Computed values

spinel zinc indate | r2SCAN meta-GGA | energy of formation -1.76 eV per atom
α-lithium antimonide, temp. 300 K | r2SCAN meta-GGA | frequency below which heat is carried in 100 nm grains (50%) 62 cm-1 | frequency below which heat is carried in 100 nm grains (90%) 100 cm-1
hexagonal holmium hydroxide, holes in the valence band | HSE06 hybrid DFT | highest power factor over relaxation time (300 K) 4.9 ×10¹⁰ W/(m K² s) | highest power factor over relaxation time (600 K) 18 ×10¹⁰ W/(m K² s) | highest power factor over relaxation time (900 K) 30 ×10¹⁰ W/(m K² s)
TlSCN (thallium thiocyanate) (space group Pbcm, orthorhombic) | r2SCAN meta-GGA | highest polar longitudinal frequency 2081 cm-1
Ba₂PdF₆ (space group Cmce, orthorhombic) | r2SCAN meta-GGA | mean phonon frequency (Ba) 105 cm-1 | mean phonon frequency (Pd) 185 cm-1 | mean phonon frequency (F) 253 cm-1
Mg₆SeS₅ (space group C2/m, monoclinic) | r2SCAN meta-GGA | highest mode slope 4.4 cm-1/GPa | highest mode Gruneisen parameter 0.93 | least Gruneisen parameter of modes from 50 cm-1 0.9 | bulk modulus 77 GPa
KYW₂O₈ (potassium yttrium tungstate) (space group C2/c, monoclinic) | r2SCAN meta-GGA | mean phonon frequency (K) 124 cm-1 | mean phonon frequency (Y) 184 cm-1 | mean phonon frequency (W) 202 cm-1 | mean phonon frequency (O) 465 cm-1
Nb₂O₃ (niobium(III) oxide) (space group R-3, rhombohedral) | r2SCAN with spin–orbit coupling (remark: The undoped crystal's own electrons and holes change the coefficient by 10 μV/K or more up to 10¹⁸ per cm³ at 300 K, up to 10²⁰ at 600 K and up to 10²⁰ at 900 K, and the second set's often at heavier doping and lower temperature too. Those values hang on the gap, and on giving electrons and holes the same relaxation time. r2SCAN usually makes a gap too narrow. HSE06 gives these bands a gap of 0.49 eV) | undoped Seebeck coefficient (300 K) 285 μV/K | undoped Seebeck coefficient (600 K) 180 μV/K | undoped Seebeck coefficient (900 K) 133 μV/K
MgZn₃Se₄ (space group P-43m, cubic), XPS Se 3d signal, reference: 2H-NbSe2, in space group 194 | r2SCAN meta-GGA | binding energy from the valence band top 53.18 eV | binding energy shift 0.08 eV | initial state part of the shift -0.82 eV | screening part of the shift 0.89 eV
La₃CrWO₆S₃ (space group P6₃/m, hexagonal), temp. 300 K | r2SCAN meta-GGA | cubic forces at classical thermal displacements percent of harmonic 15 | four phonon percent of heat carrying phonons scattering 6 | tunnelling percent of conductivity 9
La₅V₂O₁₂ (space group C2, monoclinic) | r2SCAN+U | rms displacement at 298 K (La, a) 0.068 Å | rms displacement at 298 K (La, b) 0.071 Å | rms displacement at 298 K (La, c) 0.074 Å | rms displacement at 298 K (V, a) 0.064 Å | rms displacement at 298 K (V, b) 0.072 Å | rms displacement at 298 K (V, c) 0.088 Å
BiMn₂O₅ (space group Pbam, orthorhombic), temp. 300 K | r2SCAN+U | lattice thermal conductivity within one 100 nm grain (a) 2.8 W/(m K) | lattice thermal conductivity within one 100 nm grain (b) 4.0 W/(m K) | lattice thermal conductivity within one 100 nm grain (c) 4.0 W/(m K)